{"formula": "RuSi", "sg": "Pm-3m", "case": "Ar trapped at a vacancy of Ru", "xc": "PBEsol on rescaled r2SCAN geometries", "remark": "not checked against measurements; the small cell strains the interstitial, raising its energy", "log10 of the vacancies per host atom needed to trap half of the Ar (100 °C)": -71.8, "log10 of the vacancies per host atom needed to trap half of the Ar (400 °C)": -39.5, "log10 of the vacancies per host atom needed to trap half of the Ar (800 °C)": -24.5}
{"formula": "ScAl", "sg": "Pm-3m", "case": "Ar at a vacancy trap on the Al sublattice", "xc": "RPBE on rescaled r2SCAN geometries", "remark": "not checked against measurements", "log10 of the vacancies per host atom needed to trap half of the Ar (100 °C)": -44.7, "log10 of the vacancies per host atom needed to trap half of the Ar (400 °C)": -25.3, "log10 of the vacancies per host atom needed to trap half of the Ar (800 °C)": -16.3}